DFT results

NaAg$_{5}$Br$_{8}$ in I-4 by r2SCAN+rVV10 => worst-axis resistivity scaling figure of merit ρ$_{0}$ × λ 81.2 ×10⁻¹⁶ Ω m²
Cu5Ga2S7 in C2 by r²SCAN => worst-axis resistivity scaling figure of merit ρ$_{0}$ × λ 25.5 ×10⁻¹⁶ Ω m²
Lu$_{3}$Be$_{2}$Si$_{4}$ in C2/m by r²SCAN => worst-axis resistivity scaling figure of merit ρ$_{0}$ × λ 26.5 ×10⁻¹⁶ Ω m²
La2YSn in P4/mmm by r²SCAN => worst-axis resistivity scaling figure of merit ρ$_{0}$ × λ 16.8 ×10⁻¹⁶ Ω m²
ScAu2Si in Cmcm by r²SCAN => worst-axis resistivity scaling figure of merit ρ$_{0}$ × λ 25.8 ×10⁻¹⁶ Ω m²
Pd$_{3}$CuAl$_{4}$ in R3 by r²SCAN => worst-axis resistivity scaling figure of merit ρ$_{0}$ × λ 22.7 ×10⁻¹⁶ Ω m²
TiPdPtGa in I-4m2 by r²SCAN => worst-axis resistivity scaling figure of merit ρ$_{0}$ × λ 44.4 ×10⁻¹⁶ Ω m², charge-current spin polarization P$_{j}$ 35 %
TaNb$_{2}$ in Cmmm by r²SCAN => worst-axis resistivity scaling figure of merit ρ$_{0}$ × λ 5.60 ×10⁻¹⁶ Ω m²
Ca$_{6}$Ag$_{3}$Si$_{5}$ in Cm by r²SCAN => worst-axis resistivity scaling figure of merit ρ$_{0}$ × λ 202 ×10⁻¹⁶ Ω m²
RbTlSb in C2/m by r2SCAN+rVV10 => worst-axis resistivity scaling figure of merit ρ$_{0}$ × λ 212 ×10⁻¹⁶ Ω m²
Hf$_{2}$ZrZn in P4/mmm by r²SCAN => worst-axis resistivity scaling figure of merit ρ$_{0}$ × λ 22.0 ×10⁻¹⁶ Ω m²
Y$_{3}$Ru$_{2}$Sn$_{3}$ in C2/m by r²SCAN => worst-axis resistivity scaling figure of merit ρ$_{0}$ × λ 27.4 ×10⁻¹⁶ Ω m²